Computed values

## Si28B6P4O75 glass (a borophosphosilicate with Si, B and P in the atomic proportions 14:3:2), reaction B-O + NH3 → B-NH2 + H-O of one molecule with one B-O bond, for one 1.38 Å B–O bond chosen for a low-energy transition state, attacked B bonded to 3 O, leaving O bonded to 1 B and 1 P with a bond angle of 140°
r2SCAN+rVV10 results
remark: barely checked against measurements; the glass is a bond-switching model; other bonds change too; probably about 0.2 eV too low, to judge by coupled cluster on molecules
energy of the activated complex relative to the free gas and the bare glass: 0.05 eV
activation energy Ea from the lowest-energy pre-reaction state at the bond: 1.01 eV

## amorphous MoO3 with 4.1 OH/nm² (model of the native oxide on Mo), reaction O-H* + MoO2Cl2 → O-MoO2Cl* + HCl at a full inhibitor layer of (dimethylamino)trimethylsilane (bound by SiMe3(NMe2) + H* → SiC3H9* + C2H7N; 2.7 per nm²), surface cell area 1.46 nm²
r2SCAN+rVV10 results
remark: not checked against measurements; a surface atom is drawn up, over an unknown barrier; from a constrained structure, not a true saddle; one patch of a glass that a learned potential made; the products lie above the transition state
transition-state level, with the zero of energy at the separated reactants: -0.20 eV
change in transition-state energy on inhibition, inhibited minus uninhibited, most favourable site on each surface: -0.22 eV

## a-SiO2 (4.1 OH/nm²), reaction O-H* + HfCpCl3 → O-Hf(C5H5)Cl2* + HCl (HfCpCl3 = trichloro(cyclopentadienyl)hafnium) at a full inhibitor layer of (dimethylamino)trimethylsilane (bound by SiMe3(NMe2) + H* → SiC3H9* + C2H7N; 2.8 per nm²), surface cell area 1.45 nm²
HSE06-D3(BJ)//r2SCAN+rVV10 results
remark: not checked against measurements; one patch of a glass that a learned potential made; the slab has a lower form
transition-state level, with the zero of energy at the separated reactants: 1.60 eV
activation energy from the adsorbed state: 2.26 eV
change in transition-state energy on inhibition, inhibited minus uninhibited, most favourable site on each surface: 2.10 eV
final-state energy with products adsorbed, relative to reactants at infinite separation: 1.20 eV
reaction energy between isolated reactants and isolated products: 0.94 eV

## a-Hf2Si2O5N2, reaction Hf-N + H2O → Hf-OH + H-N of one molecule with one Hf-N bond, arithmetic mean across 3 typical bonds
rev-vdW-DF2 on r2SCAN+rVV10 geometries results
remark: barely checked against measurements; a learned potential made the glass; probably about 0.2 eV too low, to judge by coupled cluster on molecules; the search is unsure in glasses with a metal; many such bonds gave no path; at some sites the attacked bond doesn't fully break; at some sites a higher saddle may lie on the way
energy of the activated complex relative to the free gas and the bare glass: 0.85 eV

## organosilicate glass (SiCOH) with two methyl groups to three Si (modelled as Si27C18O45H54), reaction Si-CH3 + CH3OH → Si-OCH3 + CH4 of one molecule with one Si-CH3 bond, lowest found in a search over such bonds
PBE0-D3(BJ) on r2SCAN+rVV10 geometries results
remark: barely checked against measurements; the glass is a bond-switching model; probably about 0.2 eV too low, to judge by coupled cluster on molecules
energy of the activated complex relative to the free gas and the bare glass: 1.50 eV

## amorphous Si3N4, surface groups: 4.3 NH2/nm² + 4.3 NH/nm², reaction N-H* + HfI4 → N-HfI3* + HI at a full inhibitor layer of butanal (bound by butanal → C4H8O*; 0.9 per nm²), surface cell area 1.16 nm²
optB88-vdW//r2SCAN+rVV10 results
remark: not checked against measurements; its edge-sharing tetrahedra may be unusually reactive; one patch of a glass that a learned potential made; the slab has a lower form
transition-state level, with the zero of energy at the separated reactants: -1.23 eV
activation energy from the adsorbed state: 0.49 eV
change in transition-state energy on inhibition, inhibited minus uninhibited, most favourable site on each surface: 0.09 eV

## clean (001) surface of C54-TiSi2, reaction aniline → C6H6N* + H* (by C-H scission), surface cell area 1.57 nm²
RPBE//r2SCAN+rVV10 results
remark: r2SCAN+rVV10 missed its lab check on barriers; the slab has a lower form
transition-state level, with the zero of energy at the separated reactants: 1.04 eV

## a-HfO2 (6.7 OH/nm²), reaction O-H* + HfCp(NMe2)3 → O-Hf(C5H5)(NMe2)2* + HNMe2 (HfCp(NMe2)3 = (cyclopentadienyl)tris(dimethylamido)hafnium) at a full inhibitor layer of CF3COOH (bound by CF3COOH + OH* → C2O2F3* + H2O; 4.2 per nm²), surface cell area 1.19 nm²
optB88-vdW//r2SCAN+rVV10 results
remark: not checked against measurements; an unconfirmed saddle; one patch of a glass that a learned potential made
transition-state level, with the zero of energy at the separated reactants: 0.49 eV
activation energy from the adsorbed state: 1.49 eV
change in transition-state energy on inhibition, inhibited minus uninhibited, most favourable site on each surface: 2.23 eV

## bare copper(111), reaction RuO4 → RuO3* + O* at a full inhibitor layer of pyrrole (bound by pyrrole → C4H4N* + ½ H2; 4.0 per nm²), surface cell area 1.48 nm²
rev-vdW-DF2//r2SCAN+rVV10 results
remark: not checked against measurements; its electronic state is in doubt; the inhibitors move aside, over an unknown barrier
transition-state level, with the zero of energy at the separated reactants: -1.15 eV
activation energy from the adsorbed state: 1.16 eV
change in transition-state energy on inhibition, inhibited minus uninhibited, most favourable site on each surface: 0.65 eV

## bare TiN(100), reaction Mo(cht)(CO)3 → Mo(cht)(CO)2* + CO* (Mo(cht)(CO)3 = tricarbonyl(cycloheptatriene)molybdenum), 1.16 nm² cell
RPBE//r2SCAN+rVV10 results
remark: r2SCAN+rVV10 missed its lab check on barriers
transition-state level, with the zero of energy at the separated reactants: 1.39 eV

## methyl-terminated OSG (SiCOH) with Me/Si = 1.0 (Si22C22O33H66 cell), reaction Si-CH3 + H2 → Si-H + CH4 of one molecule with one Si-CH3 bond, minimum encountered when sampling such bonds
r2SCAN+rVV10 results
remark: barely checked against measurements; the glass is a bond-switching model; probably about 0.2 eV too low, to judge by coupled cluster on molecules
energy of the activated complex relative to the free gas and the bare glass: 2.77 eV

## bare cobalt(0001), reaction [C4H9S]* + HfCl4 → Cl* + [C4H9S]HfCl3 at a full inhibitor layer of butanethiol (bound by BuSH → C4H9S* + ½ H2; 6.1 per nm²), surface cell area 1.47 nm²
r2SCAN+rVV10 results
remark: not checked against measurements; a higher saddle may lie on the way; an inhibitor lifts off the surface, over an unknown barrier; an unconfirmed saddle
transition-state level, with the zero of energy at the separated reactants: 1.45 eV
activation energy from the adsorbed state: 1.75 eV

## bare tungsten(110), reaction Ru(tmm)(CO)3 → Ru(tmm)(CO)3* (between the inhibitors; Ru(tmm)(CO)3 = tricarbonyl(trimethylenemethane)ruthenium) at a full inhibitor layer of (dimethylamino)trimethylsilane (bound by SiMe3(NMe2) → SiC5H14N* + ½ H2; 2.0 per nm²), surface cell area 1.48 nm²
rev-vdW-DF2//r2SCAN+rVV10 results
remark: not checked against measurements; the top may be a constrained point on the way into the layer
transition-state level, with the zero of energy at the separated reactants: 1.32 eV
activation energy from the adsorbed state: 1.60 eV

## amorphous RuO2 film on Ru(0001) bearing 3.8 OH/nm² (model of the native oxide on Ru), reaction Ru(tmm)(CO)3 → Ru(tmm)(CO)2* + CO (Ru(tmm)(CO)3 = tricarbonyl(trimethylenemethane)ruthenium), surface cell area 1.57 nm²
rev-vdW-DF2//r2SCAN+rVV10 results
remark: r2SCAN+rVV10 missed its lab check on barriers; its electronic state is in doubt; one patch of a glass that a learned potential made; other bonds change too
transition-state level, with the zero of energy at the separated reactants: 0.59 eV

## bare ruthenium(0001), reaction Ru(PhEt)(Et-chd) → Ru(PhEt)* + Et-chd* (Ru(PhEt)(Et-chd) = (1-ethyl-1,4-cyclohexadiene)(ethylbenzene)ruthenium) at a full inhibitor layer of bis(dimethylamino)dimethylsilane (bound by SiMe2(NMe2)2 → SiC6H17N2* + ½ H2; 1.9 per nm²), surface cell area 1.57 nm²
r2SCAN+rVV10 results
remark: not checked against measurements; a higher saddle may lie on the way; from a constrained structure, not a true saddle; the inhibitors move aside, over an unknown barrier
transition-state level, with the zero of energy at the separated reactants: 2.68 eV
activation energy from the adsorbed state: 3.45 eV
change in transition-state energy on inhibition, inhibited minus uninhibited, most favourable site on each surface: 4.79 eV

## a-Si4O5N2, reaction Si-O + NH3 → Si-NH2 + H-O of one molecule with one Si-O bond, at a typical Si–O–Si linkage of 149°, breaking bond 1.61 Å, target Si bonded to 3 O and 1 N, leaving O to 2 Si
r2SCAN on r2SCAN+rVV10 geometries results
remark: barely checked against measurements; a learned potential made the glass; probably about 0.2 eV too low, to judge by coupled cluster on molecules
energy of the activated complex relative to the free gas and the bare glass: 2.97 eV
activation energy Ea from the lowest-energy pre-reaction state at the bond: 2.43 eV

## Si(100) (2×1) reconstructed surface with every dimer atom capped by one H, reaction MoOF4 → MoOF4* (in which the surface's Si-H bond parts), surface cell area 1.18 nm²
HSE06-D3(BJ)//r2SCAN+rVV10 results
remark: r2SCAN+rVV10 missed its lab check on barriers; a higher saddle may lie on the way; a spin crossing wasn't calculated; its electronic state is in doubt; the path was followed in a higher electronic state
transition-state level, with the zero of energy at the separated reactants: 0.73 eV

## AlN(0001) with a mixed 3:1 NH2:NH3 termination, one group on every top Al atom, reaction N-H* + Ru(EtCp)2 → N-Ru(EtCp)* + EtCpH (Ru(EtCp)2 = bis(ethylcyclopentadienyl)ruthenium), surface cell area 1.00 nm²
r2SCAN+rVV10 results
remark: this method missed its lab check on barriers; a lower path may exist; the polar slab has an unscreened field
transition-state level, with the zero of energy at the separated reactants: 2.75 eV

## amorphous Si2N2O, reaction Si-O + H2O → Si-OH + H-O of one molecule with one Si-O bond, lowest found in a search over such bonds
rev-vdW-DF2 on r2SCAN+rVV10 geometries results
remark: barely checked against measurements; a learned potential made the glass; probably about 0.2 eV too low, to judge by coupled cluster on molecules; the attacked bond doesn't fully break
energy of the activated complex relative to the free gas and the bare glass: -0.05 eV

## CH2-bridged OSG (SiCOH) with CH2 at 25% of the bridging sites (modeled as Si32C16O48H32), reaction Si-O + H2 → Si-H + H-O of one molecule with one Si-O bond, attack on Si bonded to 3 O and 1 C, cleaving one 1.63 Å bond to O that bridges 2 Si at 138°, site chosen for low TS energy
rev-vdW-DF2 on r2SCAN+rVV10 geometries results
remark: barely checked against measurements; the glass is a bond-switching model; probably about 0.2 eV too low, to judge by coupled cluster on molecules
energy of the activated complex relative to the free gas and the bare glass: 2.10 eV
activation energy Ea from the lowest-energy pre-reaction state at the bond: 2.24 eV

## bare molybdenum(110), reaction HfCpCl3 → C5H4Cl3Hf* + H* (by C-H scission; HfCpCl3 = trichloro(cyclopentadienyl)hafnium), surface cell area 1.12 nm²
r2SCAN+rVV10 results
remark: this method missed its lab check on barriers; a lower path may exist; other bonds change too
transition-state level, with the zero of energy at the separated reactants: -2.80 eV

## a-Al2O3 (7.2 OH/nm²), reaction O-H* + MoO2Cl2 → O-MoO2Cl* + HCl at a full inhibitor layer of (dimethylamino)trimethylsilane (bound by SiMe3(NMe2) + H* → SiC3H9* + C2H7N; 2.7 per nm²), less one molecule per cell,, surface cell area 1.11 nm²
rev-vdW-DF2//r2SCAN+rVV10 results
remark: not checked against measurements; one patch of a glass that a learned potential made; the slab has a lower form
transition-state level, with the zero of energy at the separated reactants: -0.57 eV
activation energy from the adsorbed state: 0.68 eV
final-state energy with products adsorbed, relative to reactants at infinite separation: -0.96 eV
reaction energy between isolated reactants and isolated products: -0.69 eV

## amorphous SiOₓ with x = 1.5 (modelled as Si44O66), reaction Si-Si + H2O → Si-OH + H-Si of one molecule with one Si-Si bond, at one 2.42 Å bond picked for a low transition state and for a low product, with the attacked Si bonded to 2 O and 2 Si, and the leaving Si to 2 O and 2 Si at angles of 102°, 111° and 117° to the bond
PBE0-D3(BJ) on r2SCAN+rVV10 geometries results
remark: barely checked against measurements; the glass is a bond-switching model; probably about 0.2 eV too low, to judge by coupled cluster on molecules
energy of the activated complex relative to the free gas and the bare glass: 1.21 eV
activation energy Ea from the lowest-energy pre-reaction state at the bond: 1.46 eV

## phosphorus-doped oxide (PSG) with 1 P per 8 Si (Si32P4O74 cell), reaction P-O + HF → P-F + H-O of one molecule with one P-O bond, one representative 1.55 Å P–O bond in a 147° P–O–Si linkage, with 4 O ligands on the attacked P and 1 P and 1 Si on the leaving O
r2SCAN on r2SCAN+rVV10 geometries results
remark: barely checked against measurements; the glass is a bond-switching model; other bonds change too; probably about 0.2 eV too low, to judge by coupled cluster on molecules; the highest of 3 saddles; the H passes by way of another atom; a higher saddle may lie on the way
energy of the activated complex relative to the free gas and the bare glass: 0.98 eV
activation energy Ea from the lowest-energy pre-reaction state at the bond: 1.49 eV

## hydroxylated monoclinic ZrO2(-111), with 4.5 bridging OH per nm², reaction O-H* + MoO2Cl2 → O-MoO2Cl* + HCl at a full inhibitor layer of trimethoxy(propyl)silane (bound by Si(nPr)(OMe)3 + H* → SiC5H13O2* + CH4O; 2.3 per nm²), less one molecule per cell,, 1.33 nm² cell
ωB97M-V//r2SCAN+rVV10 results
remark: not checked against measurements; an unconfirmed saddle
transition-state level, with the zero of energy at the separated reactants: -1.92 eV
activation energy from the adsorbed state: 0.73 eV
change in transition-state energy on inhibition, inhibited minus uninhibited, most favourable site on each surface: 0.22 eV

## a-SiC:H with 42 at.% H (modeled as Si40C44H60), reaction Si-C + HF → Si-F + H-C of one molecule with one Si-C bond, one typical bond, r(Si–C) = 1.95 Å, CN(attacked Si) = 1 H + 3 C, CN(leaving C) = 4 Si, θ at C = 108°, 109°, 110° relative to the bond
r2SCAN on r2SCAN+rVV10 geometries results
remark: barely checked against measurements; the glass is a bond-switching model; probably about 0.2 eV too low, to judge by coupled cluster on molecules; the highest of 2 saddles; a higher saddle may lie on the way
energy of the activated complex relative to the free gas and the bare glass: 2.05 eV
activation energy Ea from the lowest-energy pre-reaction state at the bond: 2.04 eV

## a-SiBCN (8 at.% H, Si28B24N54C8H10 supercell), reaction B-N + H2O → B-OH + H-N of one molecule with one B-N bond, at one 1.44 Å bond picked for a low product, with the attacked B bonded to 2 N and 1 C, and the leaving N to 1 H and 2 B at angles of 104° and 114° to the bond
r2SCAN on r2SCAN+rVV10 geometries results
remark: barely checked against measurements; the glass is a bond-switching model; this glass's gap and easiest reactions may be those of defects; probably about 0.2 eV too low, to judge by coupled cluster on molecules
energy of the activated complex relative to the free gas and the bare glass: 1.39 eV
activation energy Ea from the lowest-energy pre-reaction state at the bond: 1.36 eV

## organosilicate glass (SiCOH) with one methyl group to three Si (modelled as Si30C10O55H30), reaction Si-CH3 + H2 → Si-H + CH4 of one molecule with one Si-CH3 bond, at one 1.83 Å bond picked as typical, with the attacked Si bonded to 3 O and 1 C, and the leaving C to 3 H and 1 Si at angles of 109°, 111° and 113° to the bond
r2SCAN+rVV10 results
remark: barely checked against measurements; the glass is a bond-switching model; other bonds change too; probably about 0.2 eV too low, to judge by coupled cluster on molecules
energy of the activated complex relative to the free gas and the bare glass: 2.93 eV
activation energy Ea from the lowest-energy pre-reaction state at the bond: 3.00 eV

## a-Ta2O5 (4.7 OH/nm²), reaction O-[C3H9Si]* + Ru(EtCp)2 → O-Ru(EtCp)* + [C3H9Si]EtCp (Ru(EtCp)2 = bis(ethylcyclopentadienyl)ruthenium) at a full inhibitor layer of (dimethylamino)trimethylsilane (bound by SiMe3(NMe2) + H* → SiC3H9* + C2H7N; 3.9 per nm²), surface cell area 1.27 nm²
r2SCAN+rVV10 results
remark: not checked against measurements; from a constrained structure, not a true saddle; one patch of a glass that a learned potential made; the slab has a lower form
transition-state level, with the zero of energy at the separated reactants: 5.70 eV

## bare Pt(111), reaction MoCp2H2 → C10H11Mo* + H* (by C-H scission; MoCp2H2 = bis(cyclopentadienyl)dihydridomolybdenum), 1.07 nm² cell
r2SCAN+rVV10 results
remark: this method missed its lab check on barriers; its electronic state is in doubt
transition-state level, with the zero of energy at the separated reactants: -2.58 eV

## a-SiCN:H with 21 at.% H (modeled as Si46N32C26H28), reaction Si-C + HF → Si-F + H-C of one molecule with one Si-C bond, one typical bond, r(Si–C) = 1.91 Å, CN(attacked Si) = 2 N + 2 C, CN(leaving C) = 4 Si, θ at C = 98°, 118°, 137° relative to the bond
PBE0-D3(BJ) on r2SCAN+rVV10 geometries results
remark: barely checked against measurements; the glass is a bond-switching model; this glass's gap and easiest reactions may be those of defects; probably about 0.2 eV too low, to judge by coupled cluster on molecules
energy of the activated complex relative to the free gas and the bare glass: 0.93 eV
activation energy Ea from the lowest-energy pre-reaction state at the bond: 0.66 eV

## fluorosilicate glass (SiOF) with 7% F (modelled as Si36F8O68), reaction Si-O + NH3 → Si-NH2 + H-O of one molecule with one Si-O bond, lowest found in a search over such bonds
PBE0-D3(BJ) on r2SCAN+rVV10 geometries results
remark: barely checked against measurements; the glass is a bond-switching model; probably about 0.2 eV too low, to judge by coupled cluster on molecules
energy of the activated complex relative to the free gas and the bare glass: 0.39 eV